Computed values

With PBEsol on HSE06 geometries, we obtain for a hydrogen interstitial defect complexed with a silicon atom occupying a hafnium lattice site in ordered Hf0.5Zr0.5O2 in #7 (polar orthorhombic phase, Hf and Zr in alternate (001) planes, charge 0, spin 1/2, about C1 symmetry, nucleus: O with 1 Si at 1.64 Å, 1 Hf at 2.12 Å and 1 Zr at 2.26 Å, 1.64 Å from the atom with the most spin) (remark: this charge is never the stable one) an isotropic hyperfine parameter a for ¹⁷O of -25.1 MHz, an anisotropic ¹⁷O hyperfine coupling constant b (A∥ = a + 2b) of -5.47 MHz, a nuclear quadrupole coupling constant of ¹⁷O of 2.96 MHz and a spin density integrated over the atom's Voronoi cell of 0.033 electrons.
Calculations on a Ga atom (bonded to 4 O; 3.13 Å from the defect) at an O vacancy holding two H (charge +2; as one H on metal and a hydroxyl; the missing O was bonded to 1 Ga and 3 Zn; nearest metals Zn at 1.8 Å, Zn at 1.9 Å, Ga at 2.2 Å, Zn at 2.9 Å and Ga at 3.3 Å) in a-In–Ga–Zn–O with cation ratio In:Ga:Zn = 1:3:2 with r2SCAN (remark: not checked against measurements; a learned potential made the glass; without the cell's charged background, about 0.2 eV higher per unit of positive charge; with the core hole its sign may differ) yield an initial-state ΔBE(Ga 1s) vs. the Ga mean in the defect-free film of 0.00 eV and a Ga 1s binding energy shift without final-state effects, relative to the same atom in the absence of the defect of 0.03 eV.
Calculations on Ru migration by the vacancy mechanism in HfC in Fm-3m (on C's site, paired with a vacancy of C) with optB86b-vdW on r²SCAN geometries (remark: the same calculation in r2SCAN missed its lab check) yield an extrinsic diffusion activation energy (fixed vacancy concentration) of 2.17 eV.
Calculations on the recoil ejection of F from the surface of hydroxylated α-Al2O3(0001), with 15.3 bridging OH per nm², then modified (added HF: 0.7 per nm²) (9.583 eV primary knock-on atom F, 3.22 Å deeper than the outermost atom, 2 F–Al bonds to the slab, directed along the normal toward vacuum, 1.37 nm² cell, 0 K, one simulation) with r²SCAN molecular dynamics yield a local magnetic moment in the atomic spheres of the F at 5.55 fs of 0.00 Bohr magnetons, a local magnetic moment in the atomic spheres of the F at 11.52 fs of 0.00 Bohr magnetons, a local magnetic moment in the atomic spheres of the F at 16.9 fs of 0.00 Bohr magnetons, a local magnetic moment in the atomic spheres of the F at 23.86 fs of 0.00 Bohr magnetons, a local magnetic moment in the atomic spheres of the F at 30.07 fs of 0.00 Bohr magnetons and a local magnetic moment in the atomic spheres of the F at 37.98 fs of 0.00 Bohr magnetons.